First-principles data

r2SCAN+D3(BJ) predicts that Ru at the Ag position in chalcopyrite silver aluminium sulfide (space group I-42d) (site fraction 1/10) (remark: doubtful: it includes the strain energy of another functional's geometry) has an energy of substitution of 2.10 eV.
HSE06 hybrid DFT predicts that C at the N position in Ti3GeN2 (space group P6_3/mmc) (site fraction 1/16) has an energy of substitution of 1.30 eV.
r2SCAN meta-GGA gives Sn at the As position (site 4 of 6) in InAl4BAs6 (space group P3m1) (site fraction 1/24) an energy of substitution of 2.31 eV.
SOGGA11 gives Si at the Be position in beta-beryllia (site fraction 1/16) an energy of substitution of 5.91 eV.
r2SCAN meta-GGA predicts that Li at the Ag position in Ca2AgAl7 (space group P-4m2) (site fraction 1/4) has an energy of substitution of 0.27 eV.
HSE06 hybrid DFT predicts that S at the O position (1-fold site) in silver(I) arsenate (space group R3c) (site fraction 1/16) (remark: doubtful: it includes the strain energy of another functional's geometry) has an energy of substitution of 0.91 eV.
HSE06 hybrid DFT gives Bi at the Se position (site 1 of 2) in Pb7S2Se3Te2 (space group P-1) (site fraction 1/6) an energy of substitution of 2.24 eV.
DFT-LDA predicts that Zn substituting for Al in Pd2Au2Al (space group I4/mmm) (1 in 5) (remark: doubtful: it includes the strain energy of another functional's geometry) has an energy of substitution of 0.90 eV.
HSE06 hybrid DFT predicts that Sn at the In position in Zr3InC (space group Cmcm) (site fraction 1/6) has an energy of substitution of -0.71 eV.
r2SCAN meta-GGA predicts that Cd at the Ag position in KAgF6 (space group R-3m) (site fraction 1/4) (remark: doubtful: two programs disagree under PBEsol) has an energy of substitution of 0.39 eV.
DFT (PBEsol) gives As at the Se position (next to 4 Cd) in Cd3Hg3S4Se2 (space group P3m1) (site fraction 1/6) an energy of substitution of 2.00 eV.
r2SCAN-L gives Ta at the Ti position (15-fold site) in Ti3Pt2Si3 (space group Cmcm) (site fraction 1/18) (remark: doubtful: it includes the strain energy of another functional's geometry) an energy of substitution of 0.57 eV.
MACE-MPA-0 (machine-learned potential) predicts that Sb at the Sn position in HfPd9Sn2 (space group P4/mmm) (site fraction 1/4) has an energy of substitution of 0.54 eV.
SevenNet-l3i5 (machine-learned potential) predicts that Sb at the S position (site 3 of 6) in Hg2Zn2S3Te (space group Pm) (site fraction 1/12) has an energy of substitution of 0.94 eV.
DFT-LDA predicts that Ga at the Zn position in lithium niobate-type zinc metagermanate (site fraction 1/8) (remark: doubtful: it includes the strain energy of another functional's geometry) has an energy of substitution of 0.36 eV.
DFT (PBEsol) predicts that Se at the P position in rock-salt scandium phosphide (space group Fm-3m) (site fraction 1/27) has an energy of substitution of -0.96 eV.
r2SCAN meta-GGA predicts that O at the N position (next to 1 Al) in In3AlN3P (space group P3m1) (site fraction 1/12) has an energy of substitution of -2.00 eV.
r2SCAN meta-GGA predicts that Fe substituting for V in Li3VOF5 (space group P1) (1 in 4) has an energy of substitution of 4.50 eV.
MACE-MPA-0 (machine-learned potential) gives Al at the Ga position (site 2 of 5) in Rh3Ga5 (space group P-1) (site fraction 1/20) an energy of substitution of -0.50 eV.
r2SCAN+SOC predicts that Si substituting for Ga (site 3 of 4) in Ga4AlPSb4 (space group R3m) (1 in 12) (remark: doubtful: it includes the strain energy of another functional's geometry) has an energy of substitution of 1.49 eV.
HSE06 hybrid DFT predicts that Ge at the Sb position in Nb2CSb (space group R-3m) (site fraction 1/13) (remark: doubtful) has an energy of substitution of 0.10 eV.
DFT (PBEsol) gives Zr substituting for Ti in TiB2 (space group P-3m1) (1 in 18) an energy of substitution of 0.67 eV.
DFT (PBEsol) gives Fe at the Ni position in CaNi2Cu4 (space group I4/mmm) (site fraction 1/8) an energy of substitution of 0.44 eV.
DFT (PBEsol) gives Zn at the Cd position (site 2 of 3) in ScCd3InO6 (space group R3m) (site fraction 1/12) an energy of substitution of -0.87 eV.
BEEF-vdW gives P at the S position (4-fold site) in Sc3S4 (space group P-1) (site fraction 1/16) (remark: doubtful: it includes the strain energy of another functional's geometry) an energy of substitution of 1.62 eV.
MS-B86bl predicts that Pb substituting for Al (next to 6 Al, 3 Co, 4 Ir and 1 Pt) in Ir2Co2PtAl5 (space group P-1) (1 in 15) (remark: doubtful: it includes the strain energy of another functional's geometry) has an energy of substitution of 4.14 eV.
DFT-LDA predicts that Sb at the Li position in layered lithium niobite (site fraction 1/8) (remark: doubtful: it includes the strain energy of another functional's geometry) has an energy of substitution of 8.28 eV.
HSE06 hybrid DFT gives Br substituting for F (next to 2 Cu) in CuHgF5 (space group P-1) (1 in 20) (remark: doubtful: it includes the strain energy of another functional's geometry) an energy of substitution of 2.16 eV.
PET-OMAD-S (machine-learned potential) predicts that Sc at the Y position in LaY2Ir7Cu2 (space group C2/m) (site fraction 1/6) has an energy of substitution of 0.22 eV.
BEEF-vdW gives W at the Ta position in Ta3Mn (space group Pm-3n) (site fraction 1/24) (remark: doubtful: it includes the strain energy of another functional's geometry) an energy of substitution of -0.03 eV.
DFT-LDA gives Cd substituting for Ca in CaSc2O4 (space group Cmcm) (1 in 6) (remark: doubtful: it includes the strain energy of another functional's geometry) an energy of substitution of 4.65 eV.
optB86b-vdW predicts that Ge substituting for Si in CaRh2Si2 (space group I4/mmm) (1 in 10) (remark: doubtful: it includes the strain energy of another functional's geometry) has an energy of substitution of 0.42 eV.